Relaxed structures from a DFT study of the reaction Si2H6(g) → SiH3* + SiH3* (dissociative adsorption; SiH3 goes to the Sb atom and SiH3 to the Ga atom) at two bonded surface atoms (bare Ga and bare Sb) on clean GaSb(110)

They can include metastable forms and reference structures, such as a clean host or a free molecule. Learned potentials proposed many of the starting structures, and made any amorphous part.

A slab (Ga30H18Sb30Si2), relaxed in r2SCAN+rVV10 with the first 24 atoms held:
80
Lattice="12.9505 0 0 0 12.2098 0 0 0 27.5" pbc="T T F"
H 2.158 3.586 6
H 6.475 3.586 6
H 10.792 3.586 6
H 2.158 9.691 6
H 6.475 9.691 6
H 10.792 9.691 6
H 0 0.906 6.122
H 4.317 0.906 6.122
H 8.634 0.906 6.122
H 0 7.011 6.122
H 4.317 7.011 6.122
H 8.634 7.011 6.122
Ga 0 0 7.404
Ga 4.317 0 7.404
Ga 8.634 0 7.404
Sb 2.158 4.579 7.404
Sb 6.475 4.579 7.404
Sb 10.792 4.579 7.404
Ga 0 6.105 7.404
Ga 4.317 6.105 7.404
Ga 8.634 6.105 7.404
Sb 2.158 10.684 7.404
Sb 6.475 10.684 7.404
Sb 10.792 10.684 7.404
Ga 2.156 2.973 9.522
Ga 6.476 2.97 9.516
Ga 10.794 2.974 9.523
Ga 2.156 9.078 9.52
Ga 6.475 9.078 9.52
Ga 10.795 9.078 9.52
Sb 0 1.446 9.577
Sb 4.315 1.448 9.573
Sb 8.636 1.448 9.574
Sb 0 7.549 9.576
Sb 4.316 7.553 9.57
Sb 8.635 7.553 9.57
Sb 2.157 4.473 11.718
Sb 6.475 4.472 11.703
Sb 10.794 4.474 11.718
Ga 0.001 6.009 11.706
Ga 4.316 6.004 11.687
Ga 8.634 6.004 11.687
Sb 2.154 10.584 11.711
Sb 6.475 10.593 11.705
Sb 10.796 10.584 11.711
Ga 0 12.128 11.715
Ga 4.31 12.118 11.702
Ga 8.64 12.118 11.703
Sb 4.31 1.462 13.849
Sb 8.64 1.463 13.849
Sb 4.323 7.559 13.819
Sb 8.628 7.559 13.817
Sb 0.001 1.473 13.869
Ga 6.474 2.991 13.924
Sb 0.001 7.564 13.852
Ga 2.165 9.098 13.928
Ga 6.475 9.102 13.915
Ga 10.786 9.097 13.928
Ga 2.16 3.021 13.966
Ga 10.792 3.021 13.965
Ga 0 11.662 15.53
Ga 4.303 11.67 15.527
Ga 8.647 11.671 15.526
Ga 0 5.58 15.556
Ga 4.336 5.627 15.584
Ga 8.614 5.628 15.584
Sb 6.475 4.244 16.26
Sb 2.169 4.307 16.312
Sb 10.781 4.308 16.311
Sb 2.158 10.364 16.286
Sb 6.475 10.388 16.264
Sb 10.791 10.365 16.286
H 8.219 7.268 17.046
H 4.726 7.267 17.055
Si 5.3 7.294 18.446
Si 7.652 7.295 18.44
H 4.783 6.089 19.145
H 8.175 6.092 19.137
H 4.773 8.513 19.109
H 8.182 8.515 19.099

A slab (Ga30H18Sb30Si2), relaxed in r2SCAN+rVV10 with the first 24 atoms held:
80
Lattice="12.9505 0 0 0 12.2098 0 0 0 27.5" pbc="T T F"
H 2.158 3.586 6
H 6.475 3.586 6
H 10.792 3.586 6
H 2.158 9.691 6
H 6.475 9.691 6
H 10.792 9.691 6
H 0 0.906 6.122
H 4.317 0.906 6.122
H 8.634 0.906 6.122
H 0 7.011 6.122
H 4.317 7.011 6.122
H 8.634 7.011 6.122
Ga 0 0 7.404
Ga 4.317 0 7.404
Ga 8.634 0 7.404
Sb 2.158 4.579 7.404
Sb 6.475 4.579 7.404
Sb 10.792 4.579 7.404
Ga 0 6.105 7.404
Ga 4.317 6.105 7.404
Ga 8.634 6.105 7.404
Sb 2.158 10.684 7.404
Sb 6.475 10.684 7.404
Sb 10.792 10.684 7.404
Ga 2.157 2.974 9.522
Ga 6.475 2.97 9.516
Ga 10.794 2.974 9.523
Ga 2.156 9.078 9.519
Ga 6.476 9.078 9.519
Ga 10.795 9.078 9.52
Sb 0 1.446 9.577
Sb 4.315 1.448 9.574
Sb 8.636 1.448 9.573
Sb 0 7.549 9.576
Sb 4.316 7.554 9.57
Sb 8.635 7.553 9.571
Sb 2.157 4.473 11.718
Sb 6.475 4.472 11.703
Sb 10.794 4.473 11.718
Ga 0.001 6.009 11.706
Ga 4.316 6.003 11.686
Ga 8.635 6.003 11.689
Sb 2.154 10.584 11.71
Sb 6.476 10.594 11.704
Sb 10.797 10.583 11.711
Ga 0 12.127 11.716
Ga 4.31 12.118 11.703
Ga 8.642 12.119 11.702
Sb 8.64 1.462 13.849
Sb 4.323 7.56 13.815
Sb 8.628 7.558 13.821
Sb 0.001 1.472 13.869
Sb 4.311 1.461 13.85
Ga 6.476 2.992 13.924
Sb 0.001 7.563 13.853
Ga 2.165 9.097 13.927
Ga 6.476 9.102 13.914
Ga 10.786 9.097 13.929
Ga 2.161 3.02 13.965
Ga 10.791 3.019 13.965
Ga 0.001 11.661 15.53
Ga 4.303 11.668 15.527
Ga 8.648 11.67 15.526
Ga 0.001 5.579 15.555
Ga 4.337 5.628 15.582
Ga 8.616 5.626 15.587
Sb 6.475 4.244 16.261
Sb 2.171 4.308 16.311
Sb 10.783 4.305 16.312
Sb 2.158 10.362 16.285
Sb 6.477 10.387 16.263
Sb 10.793 10.365 16.285
H 4.724 7.277 17.032
H 8.217 7.26 17.07
Si 5.277 7.306 18.431
Si 7.629 7.286 18.456
H 4.738 6.11 19.126
H 4.75 8.532 19.08
H 8.159 8.498 19.129
H 8.131 6.076 19.156

A slab (Ga30H18Sb30Si2), relaxed in r2SCAN+rVV10 with the first 24 atoms held:
80
Lattice="12.9505 0 0 0 12.2098 0 0 0 27.5" pbc="T T F"
H 2.158 3.586 6
H 6.475 3.586 6
H 10.792 3.586 6
H 2.158 9.691 6
H 6.475 9.691 6
H 10.792 9.691 6
H 0 0.906 6.122
H 4.317 0.906 6.122
H 8.634 0.906 6.122
H 0 7.011 6.122
H 4.317 7.011 6.122
H 8.634 7.011 6.122
Ga 0 0 7.404
Ga 4.317 0 7.404
Ga 8.634 0 7.404
Sb 2.158 4.579 7.404
Sb 6.475 4.579 7.404
Sb 10.792 4.579 7.404
Ga 0 6.105 7.404
Ga 4.317 6.105 7.404
Ga 8.634 6.105 7.404
Sb 2.158 10.684 7.404
Sb 6.475 10.684 7.404
Sb 10.792 10.684 7.404
Ga 2.157 2.972 9.519
Ga 6.476 2.973 9.52
Ga 10.792 2.973 9.52
Ga 2.159 9.078 9.519
Ga 6.475 9.077 9.519
Ga 10.792 9.078 9.519
Sb -0.001 1.447 9.574
Sb 4.317 1.448 9.575
Sb 8.634 1.447 9.575
Sb 0 7.552 9.576
Sb 4.317 7.552 9.57
Sb 8.634 7.552 9.575
Sb 2.158 4.476 11.709
Sb 6.477 4.478 11.709
Sb 10.793 4.477 11.711
Ga 0.001 6.011 11.705
Ga 4.317 6.006 11.689
Ga 8.634 6.012 11.703
Sb 2.16 10.586 11.708
Sb 6.476 10.584 11.708
Sb 10.792 10.583 11.709
Ga 0 12.116 11.702
Ga 4.319 12.12 11.705
Ga 8.634 12.118 11.704
Sb 0.003 1.461 13.847
Sb 4.316 7.559 13.82
Sb 8.633 7.567 13.85
Sb 4.321 1.468 13.852
Sb 8.629 1.462 13.851
Ga 2.158 3.005 13.939
Ga 6.478 3.015 13.945
Ga 10.792 2.997 13.933
Sb 0.003 7.566 13.852
Ga 2.166 9.103 13.927
Ga 6.469 9.102 13.928
Ga 10.793 9.104 13.931
Ga 0.001 5.568 15.536
Ga 8.635 5.572 15.537
Ga 4.323 11.675 15.527
Ga 8.636 11.667 15.527
Ga 12.948 11.669 15.525
Ga 4.312 5.645 15.607
Sb 2.157 4.273 16.283
Sb 6.475 4.289 16.289
Sb 10.793 4.274 16.282
Sb 2.163 10.383 16.275
Sb 6.476 10.375 16.281
Sb 10.794 10.375 16.284
H 4.304 7.127 17.098
H 2.306 7.148 18.436
Si 3.785 7.218 18.517
H 4.211 8.551 19.007
H 4.251 4.169 19.317
Si 4.692 5.494 19.813
H 6.174 5.572 19.792
H 4.217 5.682 21.208
